Simulation summary

1. CsNaV2Br8 (R-3, rhombohedral): r2SCAN+U+rVV10 m_n* parallel to the (001) plane 11 m_e, effective mass of electrons along the crystallographic c axis 11 m_e
2. La12Co6Cu (Im-3): r2SCAN meta-GGA unscreened plasma frequency 1.94 eV, Fermi-surface rms average of v_F 2.09 ×10⁵ m/s, ρ_0 × λ 30.5 ×10⁻¹⁶ Ω m², spin polarisation of the current 4 %
3. Sr2GaTeSe5 (Cmc2_1, orthorhombic): r2SCAN+rVV10 average net Bader charge per Sr atom 1.53 e, average net Bader charge per Ga atom 1.00 e, average net Bader charge per Te atom 0.66 e, average net Bader charge per Se atom -0.94 e
4. Zr3Co2Ir (Cmmm, orthorhombic): r2SCAN meta-GGA (remark: metallic, and in good metals electrons carry most of the heat) ratio of bulk modulus to shear modulus 2.43, compressional wave velocity 5.06 km s⁻¹, sound velocity v_T (shear mode) 2.61 km s⁻¹, Debye velocity 2.92 km s⁻¹, θ_D 338 K, minimum phonon thermal conductivity 0.86 W m-1 K-1